Simulation summary

Q: What does r2SCAN+rVV10 give for polar orthorhombic (Pca21) Hf0.75Zr0.25O2 (stress-free, one quasi-random Hf24Zr8O64 cell)?
A: The volume per cation site is 33.30 Å^3 and the mean anion polar displacement (fluorite reference) is 0.288 Å.

Q: What does PBE0-D3(BJ) give for the gas-phase reaction TaF3(OH)2 → TaF3(OH) + OH?
A: The Ta-O bond length to the leaving ligand in the reactant is 1.880 Å, the total Mayer-Wiberg bond order to the leaving ligand is 1.02, the inverse compliance constant of the breaking bond is 391 N/m, the sum of Bader atomic charges over the leaving ligand in the reactant is -0.56 e and the electronic dissociation energy to unrelaxed fragments is 536 kJ mol⁻¹.

Q: What does scalar-relativistic r2SCAN give for an isolated O⁰–K⁰ atom pair (lowest electronic state found, positive if the K end is positive)?
A: The dipole at 0.35 Å internuclear separation is 2.07 D, the dipole at 0.4 Å internuclear separation is 0.35 D, the dipole at 0.45 Å internuclear separation is -1.38 D, the dipole at 0.5 Å internuclear separation is 0.76 D, the dipole at 0.6 Å internuclear separation is 0.50 D and the dipole at 0.7 Å internuclear separation is -0.08 D.

Task: estimate the PBEsol ΔSCF on r2SCAN+rVV10 geometries result for an N atom (bonded to 2 H and C, and to Mo of the surface) of intact adsorbed aniline on pristine molybdenum (110) substrate (coverage 0.89 per nm²) (remark: its lab check passed, but had no case like this).
Answer: Fermi-referenced N 1s XPS binding energy calibrated to a single measured peak 400.52 eV

Q: What does r2SCAN ΔSCF give for a tin dopant on a magnesium site in periclase (magnesium oxide) (charge 0, atom: Sn with 6 O at 2.30 to 2.31 Å, part of the defect) (remark: such values missed their lab check, which had only other elements)?
A: The Sn 3d XPS chemical shift vs. Sn on the Mg site (q = +2) is -2.76 eV, the initial-state contribution to the Sn 3d core-level shift relative to substitutional Sn on the Mg site in charge state +2 is -2.38 eV and the final-state screening term in ΔE_B(Sn 3d) relative to Sn_Mg(q = +2) is -0.38 eV.

Q: What does r2SCAN-D4//ωB97X-D3(BJ) give for the gas-phase ion-pair formation e⁻ + IrS2 → IrS⁺ + S⁻ + e⁻ (remark: not checked against measurements)?
A: The thermochemical threshold at 0 K is 11.15 eV.

Q: What does LAK on r2SCAN geometries give for an O atom (bonded to 3 In; 1.87 Å from the defect) at interstitial H (charge +1; as a hydroxyl; nearest metals In at 2.5 Å, Ga at 2.6 Å, In at 2.7 Å, In at 2.7 Å and In at 2.8 Å) in non-crystalline In–Ga–Zn oxide with [In]:[Ga]:[Zn] = 3:1:1 (remark: such values missed their lab check; a learned potential made the glass)?
A: The ¹⁷O quadrupole coupling C_Q (eQV_zz/h) is 4.59 MHz.

Q: What does r2SCAN give for a freestanding 2.93 nm thick membrane with (100) surface orientation, made of AlPt [P2_13] (24 atomic layers, both faces Al/Pt-terminated and cut 0.92 Å above the next Al/Pt layer, 300 K, current along the more conductive in-plane <100> axis, by projection on atomic spheres)?
A: The ballistic conductance projected onto layer 19 from the top (Al + Pt), normalized to the total is 3.9 %, the ballistic conductance projected onto layer 20 from the top (Al + Pt), normalized to the total is 4.7 %, the ballistic conductance projected onto layer 21 from the top (Al + Pt), normalized to the total is 5.9 %, the ballistic conductance projected onto layer 22 from the top (Al + Pt), normalized to the total is 5.7 %, the ballistic conductance projected onto layer 23 from the top (Al + Pt), normalized to the total is 8.9 % and the ballistic conductance projected onto layer 24 from the top (Al + Pt), normalized to the total is 8.3 %.

Q: What does r2SCAN give for a ruthenium interstitial in 4H-silicon carbide (4H polytype, charge +2)?
A: The ⟨q_Bader⟩ over 3 Si atoms at 2.2 Å from the defect centre is 2.67 e, the average Bader charge of 3 C atoms 2.2 Å from the defect center (lower-valued of 2 types at that distance) is -2.55 e, the q_Bader(C) at 2.2 Å from the defect centre (mean of 3 atoms, higher-valued of 2 distinct sets there) is -2.45 e, the ⟨q_Bader⟩ over 3 Si atoms at 2.6 Å from the defect centre is 2.73 e and the ⟨q_Bader⟩ over 3 Si atoms at 3.6 Å from the defect centre is 2.73 e.

Q: What does r2SCAN+rVV10 give for the reaction H2Se(g) → SeH* + H* (dissociative adsorption) at two bonded surface atoms (bare Ge and bare Ge) on Ge(110) surface with its remaining dangling bonds terminated by H (1.36 nm² cell)?
A: The zero-point correction to E_a from the adsorbed state is -0.08 eV, the zero-point energy correction to the transition-state energy relative to the separated reactants is -0.01 eV, the ΔZPE_ads before reaction is 0.06 eV and the change in zero-point energy from the separated reactants to the product is 0.06 eV.

Task: estimate the HSE06 on r2SCAN geometries result for an O atom (bonded to 2 Ga and 1 Zn; to 1 In, 1 Ga and 1 Zn without the defect; 3.59 Å from the defect) at an O vacancy (charge 0; the missing O was bonded to 1 In and 2 Ga; nearest metals Ga at 1.9 Å, In at 2.2 Å, Ga at 3.0 Å, In at 3.0 Å and Zn at 3.5 Å) in InGaZnO4 (amorphous) (remark: such values missed their lab check; a learned potential made the glass; includes a lasting rearrangement of the glass).
Answer: ¹⁷O quadrupole coupling C_Q (eQV_zz/h) 5.55 MHz

Q: What does r2SCAN give for a substitutional indium atom in face-centered cubic rhodium (remark: the same calculation in PBEsol missed its lab check)?
A: The relaxation volume ΔV_rel is 5.4 Å^3, the dE_f/dε for biaxial strain in the (111) plane, tension positive is -138 meV/% and the ∂E_form/∂ε for [100] uniaxial loading with free lateral relaxation, tensile strain positive is -37 meV/%.